Compound, Symmetry, Case, Method, Remark, Result
demicheleite-(Cl) (bismuth sulfochloride), -, -, r²SCAN+D4, -, hole mass (harmonic mean over directions) 0.814 m_e
AlAs2Ga2P, Imm2, -, DFT (PBEsol), -, hole mass (harmonic mean over directions) 0.186 m_e; shear modulus (Hill average) 44.47 GPa; Young's modulus (Hill average) 111.5 GPa; Poisson's ratio (Hill average) 0.254; Vickers hardness (empirical estimate) 6.715 GPa
BiO6PbScSr, R3, -, hybrid DFT (HSE06), -, hole mass (harmonic mean over directions) 1.533 m_e
CSi12Sn3, Fmm2, -, DFT (r2SCAN), doubtful, hole mass (harmonic mean over directions) 0.235 m_e
Ba2HfOS3, Immm, -, DFT (r2SCAN), -, hole mass (harmonic mean over directions) 0.665 m_e
KSe4SiY, P2_1, -, DFT (r2SCAN), doubtful, hole mass (harmonic mean over directions) 1.389 m_e
Au2Br4LiNa, P2/m, -, hybrid DFT (HSE06), -, hole mass (harmonic mean over directions) 1.291 m_e
Hf3S3Se5Ti, Pm, "2D sheet, 1 monolayer", r²SCAN+rVV10, -, hole mass (harmonic mean over directions) 0.185 m_e